DFT results

Pu₂Br₂Cl₃ [C2/m] by r²SCAN+U → first-neighbor distance r(Pu–Cl) 2.88 Å, first-neighbor distance r(Pu–Br) 3.04 Å
Ta₂Rh₂Au [P4/mbm] by r²SCAN → first-neighbor distance r(Ta–Rh) 2.59 Å, first-neighbor distance r(Rh–Au) 2.93 Å
half-Heusler HfRhAs by r²SCAN → first-neighbor distance r(Hf–Rh) 2.62 Å, first-neighbor distance r(Rh–As) 2.62 Å
Rb(NH₃)₂S [C2/c] by r²SCAN+rVV10 → first-neighbor distance r(N–H) 1.02 Å, first-neighbor distance r(H–S) 2.53 Å, first-neighbor distance r(Rb–N) 3.04 Å
Ba₃Sr₄Ag₄ [Immm] by r²SCAN → first-neighbor distance r(Sr–Ag) 3.33 Å, first-neighbor distance r(Ba–Ag) 3.57 Å
MgPd₃Al₆ [P2₁/m] by r²SCAN → first-neighbor distance r(Pd–Al) 2.49 Å, first-neighbor distance r(Mg–Al) 2.71 Å
C₂₂H₃₂Cl₂Cu₂N₆O₁₀ [P-1] by r²SCAN+rVV10 → first-neighbor distance r(Cu–O) 1.90 Å
La₂Ni₂Te [P-6m2] by r²SCAN+rVV10 → shortest Ni–Ni distance 2.40 Å, first-neighbor distance r(La–Ni) 3.06 Å, first-neighbor distance r(La–Te) 3.31 Å
YAu₈Zn₂ [C2/m] by r²SCAN → first-neighbor distance r(Au–Zn) 2.68 Å, first-neighbor distance r(Y–Au) 2.92 Å
PtAuSb [C2/m] by r²SCAN → first-neighbor distance r(Pt–Sb) 2.69 Å, shortest Au–Au distance 2.73 Å
Pt₁₂AgGa₃ [P4/mmm] by r²SCAN → first-neighbor distance r(Pt–Ga) 2.72 Å, shortest Pt–Pt distance 2.75 Å, first-neighbor distance r(Pt–Ag) 2.78 Å
NaLiInF₅ [C2/c] by r²SCAN → first-neighbor distance r(Li–F) 1.84 Å, first-neighbor distance r(In–F) 2.06 Å, first-neighbor distance r(Na–F) 2.31 Å
BaRuAl₄ [Pmma] by r²SCAN → first-neighbor distance r(Ru–Al) 2.38 Å, first-neighbor distance r(Ba–Al) 3.42 Å
G-phase Ti₆Ni₁₆Si₇ by r²SCAN → first-neighbor distance r(Ni–Si) 2.26 Å, first-neighbor distance r(Ti–Ni) 2.63 Å
TaMo₂Te₄Se₂ [R3m] by r²SCAN+rVV10 → first-neighbor distance r(Ta–Se) 2.61 Å, first-neighbor distance r(Mo–Te) 2.71 Å
CsSBr₂ [C2] by r²SCAN+rVV10 → shortest S–S distance 1.94 Å, first-neighbor distance r(S–Br) 2.31 Å, shortest Br–Br distance 3.18 Å, first-neighbor distance r(Cs–Br) 3.54 Å
Sr₂Pt₄AuSb₃ [P-4m2] by r²SCAN → first-neighbor distance r(Pt–Sb) 2.58 Å, first-neighbor distance r(Pt–Au) 2.69 Å, first-neighbor distance r(Sr–Au) 3.47 Å
RbNaInCl3 [P21/m] by r²SCAN+rVV10 → first-neighbor distance r(Na–Cl) 2.66 Å, first-neighbor distance r(In–Cl) 2.71 Å, first-neighbor distance r(Rb–Cl) 3.26 Å
PuIn₃ [Pm-3m] by r²SCAN → first-neighbor distance r(Pu–In) 3.29 Å
La₂NiIrGe₄ [Amm2] by r²SCAN → first-neighbor distance r(Ni–Ge) 2.34 Å, first-neighbor distance r(Ir–Ge) 2.42 Å, first-neighbor distance r(La–Ge) 3.17 Å
RbCrP₂S₇ [C2] by r²SCAN → first-neighbor distance r(P–S) 2.01 Å, first-neighbor distance r(Cr–S) 2.42 Å, first-neighbor distance r(Rb–S) 3.46 Å
Fr₅InCl₆ [C2/m] by r²SCAN+rVV10 → first-neighbor distance r(In–Cl) 3.26 Å, first-neighbor distance r(Fr–Cl) 3.47 Å
La2MgZr [P4/mmm] by r²SCAN → shortest La–La distance 3.45 Å, shortest Mg–Mg distance 3.45 Å, shortest Zr–Zr distance 3.45 Å
La₃CuAu [Cmcm] by r²SCAN → first-neighbor distance r(La–Cu) 3.13 Å, first-neighbor distance r(La–Au) 3.18 Å